Crystal  Symmetry  Theory  V/N [Å3/atom]
CrIr  Cmmm, No. 65  DFT (PBEsol)  12.7
ScPtNiGa  P63mc  SevenNet-l3i5 (machine-learned potential)  15.9
InRh4Sc2Zn  C2/m, No. 12  r2SCAN meta-GGA  15.6
Ge3SiTiW  C2, No. 5  DFT (PBEsol)  14.8
Cd8SSe4Te3  P3m1, No. 156  r2SCAN meta-GGA  30.7
Rb2PdBrCl2I  Amm2  HSE06 hybrid DFT  37.3
S6SnTiZr  R3, No. 146  rVV10  22.3
As6GeMg4P2Si3  P1, No. 1  DFT (PBEsol)  23.0
ZrTaW4  P63mc  r2SCAN meta-GGA  17.9
Ba2O6RuTi  Fm-3m, No. 225  r2SCAN meta-GGA  12.8
FrCsKNbO4  I-4  DFT (PBEsol)  23.4
Pb2SnS2Se  P-3m1  HSE06 hybrid DFT  26.8